{"compound": "CoPdAu", "space_group": "P4/nmm, tetragonal", "method": "DFT (r2SCAN)", "electrons per atom (filled shells, Co 3d)": 7.6, "band centre from the Fermi level (filled shells, Co 3d) [eV]": -3.21, "electrons per atom (filled shells, Pd 4d)": 9.4, "band centre from the Fermi level (filled shells, Pd 4d) [eV]": -2.83, "electrons per atom (filled shells, Au 5d)": 9.8, "band centre from the Fermi level (filled shells, Au 5d) [eV]": -4.15}
{"compound": "La₈P₃OTe₄", "space_group": "R3̄m, rhombohedral", "method": "r2SCAN+rVV10", "electrons per atom (filled shells, La 5d)": 2.0, "band centre from the Fermi level (filled shells, La 5d) [eV]": -2.84, "electrons per atom (filled shells, La 4f)": 0.2, "band centre from the Fermi level (filled shells, La 4f) [eV]": -2.27, "electrons per atom (filled shells, P 3p)": 3.7, "band centre from the Fermi level (filled shells, P 3p) [eV]": -2.68}
{"compound": "Ba₃U₂VO₉", "space_group": "P3̄m1, trigonal", "method": "r2SCAN+U", "electrons per atom (filled shells, Ba 5p)": 5.9, "band centre from the valence band top (filled shells, Ba 5p) [eV]": -13.91, "electrons per atom (filled shells, U 6d)": 1.7, "band centre from the valence band top (filled shells, U 6d) [eV]": -5.66, "electrons per atom (filled shells, U 5f)": 2.6, "band centre from the valence band top (filled shells, U 5f) [eV]": -3.22}
{"compound": "Zr₂Sn", "space_group": "P4/nmm, tetragonal", "method": "DFT (r2SCAN)", "electrons per atom (filled shells, Zr 4d)": 3.1, "band centre from the Fermi level (filled shells, Zr 4d) [eV]": -1.53, "electrons per atom (filled shells, Sn 5s)": 1.3, "band centre from the Fermi level (filled shells, Sn 5s) [eV]": -7.85, "electrons per atom (filled shells, Sn 5p)": 3.1, "band centre from the Fermi level (filled shells, Sn 5p) [eV]": -2.57}
{"compound": "CaCuGe₃", "space_group": "C2/m, monoclinic", "method": "DFT (r2SCAN)", "electrons per atom (filled shells, Cu 3d)": 9.7, "band centre from the Fermi level (filled shells, Cu 3d) [eV]": -3.99, "electrons per atom (filled shells, Ge 4s)": 1.5, "band centre from the Fermi level (filled shells, Ge 4s) [eV]": -8.83, "electrons per atom (filled shells, Ge 4p)": 3.0, "band centre from the Fermi level (filled shells, Ge 4p) [eV]": -3.40}
{"compound": "rubidium tetrachloroaurate", "space_group": "C2/c, monoclinic", "method": "r2SCAN+rVV10", "electrons per atom (filled shells, Rb 4p)": 6.0, "band centre from the valence band top (filled shells, Rb 4p) [eV]": -8.37, "electrons per atom (filled shells, Au 5d)": 9.0, "band centre from the valence band top (filled shells, Au 5d) [eV]": -3.49, "electrons per atom (filled shells, Cl 3p)": 5.4, "band centre from the valence band top (filled shells, Cl 3p) [eV]": -1.48}
{"compound": "RhPdCuIn", "space_group": "F-43m", "method": "DFT (r2SCAN)", "electrons per atom (filled shells, In 5s)": 1.1, "band centre from the Fermi level (filled shells, In 5s) [eV]": -6.32, "electrons per atom (filled shells, In 5p)": 2.1, "band centre from the Fermi level (filled shells, In 5p) [eV]": -3.66}
{"compound": "Ag2CdPdF6", "space_group": "C2/m", "method": "DFT (r2SCAN)", "electrons per atom (filled shells, F 2p)": 5.7, "band centre from the valence band top (filled shells, F 2p) [eV]": -4.25}
{"compound": "K₂GeSeS₂", "space_group": "P1̄, triclinic", "method": "r2SCAN+rVV10", "electrons per atom (filled shells, K 3p)": 6.0, "band centre from the valence band top (filled shells, K 3p) [eV]": -12.79, "electrons per atom (filled shells, Ge 4s)": 1.2, "band centre from the valence band top (filled shells, Ge 4s) [eV]": -9.45, "electrons per atom (filled shells, Ge 4p)": 2.2, "electrons per atom (filled shells, Se 4p)": 4.9}
{"compound": "PtRhTe₆", "space_group": "R3̄, rhombohedral", "method": "r2SCAN+rVV10", "electrons per atom (filled shells, Pt 5d)": 8.8, "band centre from the Fermi level (filled shells, Pt 5d) [eV]": -4.35, "electrons per atom (filled shells, Rh 4d)": 8.3, "band centre from the Fermi level (filled shells, Rh 4d) [eV]": -3.19, "electrons per atom (filled shells, Te 5s)": 1.9, "band centre from the Fermi level (filled shells, Te 5s) [eV]": -11.71}
{"compound": "K2VBr5", "space_group": "C2", "method": "r2SCAN+U+rVV10", "electrons per atom (filled shells, K 3p)": 6.0, "band centre from the valence band top (filled shells, K 3p) [eV]": -12.59, "electrons per atom (filled shells, V 3d)": 3.5, "band centre from the valence band top (filled shells, V 3d) [eV]": -1.50, "electrons per atom (filled shells, Br 4p)": 5.5, "band centre from the valence band top (filled shells, Br 4p) [eV]": -1.86}
{"compound": "C₃₂H₂₀Cu₂Mo₄N₄O₁₇", "space_group": "P1̄, triclinic", "method": "r2SCAN+rVV10", "electrons per atom (filled shells, Mo 4d)": 3.4, "band centre from the valence band top (filled shells, Mo 4d) [eV]": -4.49, "electrons per atom (filled shells, C 2p)": 2.7, "band centre from the valence band top (filled shells, C 2p) [eV]": -5.16, "electrons per atom (filled shells, O 2p)": 4.7, "band centre from the valence band top (filled shells, O 2p) [eV]": -2.98}
{"compound": "YTi2Pt2In3", "space_group": "Amm2", "method": "DFT (r2SCAN)", "electrons per atom (filled shells, Y 4d)": 2.2, "band centre from the Fermi level (filled shells, Y 4d) [eV]": -2.93, "electrons per atom (filled shells, Ti 3d)": 2.8, "band centre from the Fermi level (filled shells, Ti 3d) [eV]": -2.07, "electrons per atom (filled shells, Pt 5d)": 8.9, "band centre from the Fermi level (filled shells, Pt 5d) [eV]": -4.05}
{"compound": "CsKPbF6", "space_group": "P312", "method": "DFT (r2SCAN)", "electrons per atom (filled shells, Pb 6p)": 0.7, "band centre from the valence band top (filled shells, Pb 6p) [eV]": -2.07, "electrons per atom (filled shells, F 2p)": 5.6, "band centre from the valence band top (filled shells, F 2p) [eV]": -0.69}
{"compound": "HgSnCl₄", "space_group": "C2/c, monoclinic", "method": "r2SCAN+rVV10", "electrons per atom (filled shells, Hg 5d)": 9.9, "band centre from the valence band top (filled shells, Hg 5d) [eV]": -6.03, "electrons per atom (filled shells, Sn 5s)": 1.9, "band centre from the valence band top (filled shells, Sn 5s) [eV]": -4.20, "electrons per atom (filled shells, Sn 5p)": 1.4, "electrons per atom (filled shells, Cl 3p)": 5.5}
{"compound": "La₂AuZn₇", "space_group": "P4̄m2, tetragonal", "method": "DFT (r2SCAN)", "electrons per atom (filled shells, Zn 3d)": 10, "band centre from the Fermi level (filled shells, Zn 3d) [eV]": -7.32}
{"compound": "NiMoO₄·H₂O", "space_group": "C2/c, monoclinic", "method": "r2SCAN+U", "electrons per atom (filled shells, H 1s)": 0.3, "band centre from the valence band top (filled shells, H 1s) [eV]": -7.64}
{"compound": "AuCu3-type GdSn₃", "method": "DFT (r2SCAN)", "electrons per atom (filled shells, Gd 5d)": 2.3, "band centre from the Fermi level (filled shells, Gd 5d) [eV]": -3.06, "electrons per atom (filled shells, Gd 4f)": 7.1, "band centre from the Fermi level (filled shells, Gd 4f) [eV]": -5.90, "electrons per atom (filled shells, Sn 5s)": 1.5, "band centre from the Fermi level (filled shells, Sn 5s) [eV]": -7.18}
{"compound": "YMg₄Pd₂", "space_group": "P4₂/mnm, tetragonal", "method": "DFT (r2SCAN)", "electrons per atom (filled shells, Y 4d)": 2.1, "band centre from the Fermi level (filled shells, Y 4d) [eV]": -1.96, "electrons per atom (filled shells, Pd 4d)": 9.6, "band centre from the Fermi level (filled shells, Pd 4d) [eV]": -3.29}
{"compound": "BiFeO(AsO₄)", "space_group": "P1̄, triclinic", "method": "r2SCAN+U", "electrons per atom (filled shells, As 4s)": 0.5, "band centre from the valence band top (filled shells, As 4s) [eV]": -10.19, "electrons per atom (filled shells, As 4p)": 1.2, "band centre from the valence band top (filled shells, As 4p) [eV]": -6.52, "electrons per atom (filled shells, O 2p)": 5.0, "band centre from the valence band top (filled shells, O 2p) [eV]": -4.26}
{"compound": "MgFe6P4", "space_group": "P-6m2", "method": "DFT (r2SCAN)", "electrons per atom (filled shells, Fe 3d)": 6.9, "band centre from the Fermi level (filled shells, Fe 3d) [eV]": -2.74, "electrons per atom (filled shells, P 3p)": 3.9, "band centre from the Fermi level (filled shells, P 3p) [eV]": -5.23}
{"compound": "Sc₂Pt₃Cu₂", "space_group": "C2/m, monoclinic", "method": "DFT (r2SCAN)", "electrons per atom (filled shells, Sc 3d)": 1.8, "band centre from the Fermi level (filled shells, Sc 3d) [eV]": -3.03, "electrons per atom (filled shells, Pt 5d)": 9.1, "band centre from the Fermi level (filled shells, Pt 5d) [eV]": -3.51, "electrons per atom (filled shells, Cu 3d)": 9.8, "band centre from the Fermi level (filled shells, Cu 3d) [eV]": -2.67}
{"compound": "C11H11I2N5O4", "space_group": "C2/c", "method": "r2SCAN+rVV10", "electrons per atom (filled shells, C 2p)": 2.3, "band centre from the valence band top (filled shells, C 2p) [eV]": -5.61, "electrons per atom (filled shells, H 1s)": 0.6, "band centre from the valence band top (filled shells, H 1s) [eV]": -5.44, "electrons per atom (filled shells, O 2p)": 4.6, "band centre from the valence band top (filled shells, O 2p) [eV]": -3.40}
{"compound": "Ba₃IrPt", "space_group": "R3̄m, rhombohedral", "method": "r2SCAN+rVV10", "electrons per atom (filled shells, Ba 5p)": 6.0, "band centre from the Fermi level (filled shells, Ba 5p) [eV]": -13.96, "electrons per atom (filled shells, Ir 5d)": 8.2, "band centre from the Fermi level (filled shells, Ir 5d) [eV]": -2.57, "electrons per atom (filled shells, Pt 5d)": 9.5, "band centre from the Fermi level (filled shells, Pt 5d) [eV]": -3.00}